First-principles data

rock-salt NbC (Fm-3m); r2SCAN + spin-orbit coupling (remark: not checked against measurements); product ρλ of resistivity and mean free path (constant mean free path): 7.15 ×10⁻¹⁶ Ω m²